DFT results

InLa3Mg2 (110) (P4/mmm), 8.3 Å film
functional: DFT-PBEsol
work function Φ: 3.29 eV

ordered SrTe1.5Se1.5 (Cm)
functional: WC
computed band gap E_g: 0.75 eV

Ti7Rh (Immm), (100) surface, 7.7 Å film
functional: DFT-PBEsol
density of states N(E) averaged over approximately E_F ± 0.2 eV: 1.531 states/eV per atom

Al2AgTi (110) (P4mm), 4.2 Å film
functional: MS-B86bl
remark: doubtful: it includes the strain energy of another functional's geometry
surface energy: 1.29 J/m2

Ag8Rh (I4/mmm)
functional: DFT-HSE06
ΔH_f: 0.08 eV/atom

ordered InCl0.25I0.75 (Cmmm), point defect I_{Cl}^0, 32-atom cell, from the pure elements
functional: r²SCAN+rVV10
remark: doubtful: the cell's symmetry or starting geometry may have kept it from a lower structure
E_form: 0.40 eV

VCo (Pm-3m), point defect Al_{Co}, 1 in 16
functional: PET-OMat-S (machine-learned potential)
energy of substitution: 0.23 eV

PbBrI (001) (Pnma), 10.6 Å film
functional: DFT-PBEsol
ionization potential: 6.38 eV